DFT results

Task: estimate the PBEsol result for an Au-for-C substitution (Au(C)) in 3C-SiC (F-43m, No. 216) (charge +3) (remark: from a small supercell, whose images affect the defect strongly).
Answer: Au-Si bond length (4 nearest Si atoms) 2.30 angstrom and Au–Si stretching force constant for the 4 nearest Si neighbors 11.5 eV/Å²

Q: What does r2SCAN give for Au on a lattice site (Au(Si)) in diamond cubic Si (Fd-3m, No. 227) (charge -1) (remark: rough, as its electronic state depends on the k-points)?
A: The Au-Si bond length (3 nearest Si atoms) is 2.38 angstrom and the Au–Si distance (4th nearest Si atom) is 2.39 angstrom.